Computed values

formula & space group & method & result \\
\hline
Ca$_{2}$Rh$_{3}$ZnGe$_{4}$ (calcium rhodium zinc germanide) & P$\bar{4}$m2 & r²SCAN & mean Bader charge (Ca) 1.42 e; mean Bader charge (Rh) -0.89 e; mean Bader charge (Zn) 0.17 e; mean Bader charge (Ge) -0.08 e \\
KCuF$_{3}$ (potassium copper fluoride) & P4/mbm & r²SCAN & gap slope with pressure -62.4 meV/GPa; theoretical gap slope with log volume 3.77 eV; theoretical least direct gap slope with log volume 3.77 eV; log moment slope with log volume 0.09; hydrostatic bulk modulus 60.4 GPa \\